BaCa2MgSnSiO8 in P3 was studied in r2SCAN meta-GGA (remark: doubtful: the cell and its end members may not have kept one structure), where its energy of mixing from BaCa2MgSi2O8 and BaCa2MgSn2O8 in the P-3 structure equals 30.08 meV/atom.